Computed values

[SevenNet-0 (machine-learned potential)] Fe2CoNi in Pmm2 (remark: without LO-TO splitting): top zone-centre optical mode = 263 cm-1
[WC] Sb2GaP2As in No. 156, fixed In2GaP2As cell: density of states within about 0.2 eV of the Fermi energy = 0.417 states/eV per atom